First-principles data

Calculations on an In atom (bonded to 6 O; 3.58 Å from the defect) at an O vacancy holding one H (charge +1; as H on metal; the missing O was bonded to 2 In and 1 Ga; nearest metals In at 2.0 Å, Ga at 2.0 Å, In at 2.1 Å, Ga at 3.0 Å and In at 3.5 Å) in a-InGaZnO₄ (low density, 5.24 g/cc) with HSE06 on r2SCAN geometries (remark: such values missed their lab check, which had only other elements; a learned potential made the glass) yield a ¹¹⁵In nuclear quadrupole coupling constant (C_Q) of 281 MHz.